| Formula | Case | Method | Remark | Sphere-integrated magnetic moment on the Cu after 14.01 fs [μ_B] | Sphere-integrated magnetic moment on the Cu after 25.89 fs [μ_B] | Sphere-integrated magnetic moment on the Cu after 41.42 fs [μ_B] | Sphere-integrated magnetic moment on the Cu after 58.59 fs [μ_B] | Sphere-integrated magnetic moment on the Cu after 74.61 fs [μ_B] | Sphere-integrated magnetic moment on the Cu after 97.49 fs [μ_B] |
|---|---|---|---|---|---|---|---|---|---|
| initially clean Cu(111) with 6.1 F atoms added per nm² | recoil ejection of Cu from the surface, one trajectory following a 5.739 eV push of Cu directly away from the surface along its normal, 9 Cu-Cu and 1 Cu-F bonds holding it, 1.44 Å beneath the uppermost atom, 0.66 nm² cell at 0 K | r2SCAN molecular dynamics | may be off, as the trajectory didn't conserve energy well | 0.00 | 0.00 | 0.00 | 0.00 | 0.00 | 0.16 |